First-principles data

According to HSE06, lanthanum on the aluminum site next to yttrium on the aluminum site in α-aluminum(III) oxide (charge +2, spin 1, about C1 symmetry, nucleus: La with 10 O at 2.14 to 2.97 Å, part of the defect, 4.21 Å from the atom with the most spin) (remark: the isotropic part lacks core polarization) has a ¹³⁹La A-tensor principal component (smallest in magnitude) of 44.3 MHz, an intermediate-magnitude principal value of the ¹³⁹La hyperfine tensor of 68.3 MHz and a principal ¹³⁹La hyperfine coupling of largest magnitude of 128 MHz.
According to HSE06, aluminum on the lanthanum site next to interstitial oxygen in A-type lanthanum sesquioxide (charge +1, spin 1/2, about C1 symmetry, nucleus: La with 7 O at 2.34 to 2.82 Å, 5.02 Å from the atom with the most spin) (remark: the isotropic part lacks core polarization) has a ¹³⁹La A-tensor principal component (smallest in magnitude) of 8.26 MHz, an intermediate-magnitude principal value of the ¹³⁹La hyperfine tensor of 8.34 MHz and a principal ¹³⁹La hyperfine coupling of largest magnitude of 13.2 MHz.
According to HSE06, fluorine on the oxygen site next to lanthanum on the zirconium site in hafnium zirconate (HfZrO$_4$) (Pc) (polar orthorhombic phase, Hf and Zr in alternate (001) planes, charge -1, spin 1/2, on the O site with 1 Hf and 2 Zr at a mean 2.11 Å, about C1 symmetry, nucleus: La with 7 O at 2.21 to 2.91 Å and 1 F at 2.45 Å, part of the defect, 4.02 Å from the atom with the most spin) (remark: hardly checked against measurements for such a metal; this charge is never the stable one; the isotropic part lacks core polarization) has a ¹³⁹La A-tensor principal component (smallest in magnitude) of -0.74 MHz, an intermediate-magnitude principal value of the ¹³⁹La hyperfine tensor of -1.14 MHz and a principal ¹³⁹La hyperfine coupling of largest magnitude of -1.30 MHz.